First-principles data

- an O vacancy near the interface of amorphous Hf0.5Zr0.5O2 on amorphous SiO2, 0.3 Å into the amorphous Hf0.5Zr0.5O2 from interface 1, at a site bonded to 1 Si + 1 Zr: r2SCAN (remark: one site in one model; a metastable level in HSE06; a lower structure may be missing; the same calculation in HSE06 missed its lab check) transition level above valence band of amorphous Hf0.5Zr0.5O2 (+2/+1) 3.22 eV